1. orthorhombic Pd2AgY3Si2Ge in Amm2: LAK (remark: doubtful: it includes the strain energy of another functional's geometry) energy of mixing from Y3Ag3Si2Ge and Y3Pd3Si2Ge in the P-62m structure 5.327 meV/atom